gaseous Zr(CF3)(OMe)3, name: trimethoxo(trifluoromethyl)zirconium / r²SCAN-D4//ωB97X-D3(BJ) (remark: not checked against measurements) / vertical ionization energy: 9.03 eV / adiabatic ionization energy (the cation is rearranged): 8.47 eV / adiabatic electron affinity: 0.36 eV / anion vertical detachment energy: 1.33 eV
gas-phase dissociation MoCl5(SMe2) → MoCl5 + Me2S / ωB97M-V//ωB97X-D3(BJ) (remark: not checked against measurements) / bond dissociation energy at 0 K: 0.83 eV
underdense amorphous InGaZnO4 of density 5.53 g/cm³, In atom (bonded to 5 O; 3.89 Å from the defect) at an O vacancy (charge 0; the missing O was bonded to 1 Ga and 2 Zn; nearest metals Zn at 1.7 Å, Ga at 1.9 Å, Zn at 2.5 Å, Zn at 3.3 Å and Ga at 3.8 Å) / LAK on r²SCAN geometries (remark: such values missed their lab check, which had only other elements; a learned potential made the glass; it may ionize in a larger cell) / quadrupole coupling C_Q of ¹¹⁵In: -219 MHz
amorphous In-Ga-Zn oxide (In:Ga:Zn = 5:1:6), O atom (bonded to 3 In and 1 Zn; 2.86 Å from the defect) at an O vacancy holding one H (charge -1; as H on metal; the missing O was bonded to 1 In and 3 Zn; nearest metals Zn at 1.6 Å, Zn at 1.8 Å, In at 2.0 Å, Zn at 2.2 Å and Zn at 3.1 Å) / HSE06 on r²SCAN geometries (remark: such values missed their lab check; a learned potential made the glass; it may ionize in a larger cell; metals trap two of the electrons, and in HSE06 such forms are almost never as stable as charge +1; the sign means little, as η is near 1) / quadrupole coupling C_Q of ¹⁷O: 1.46 MHz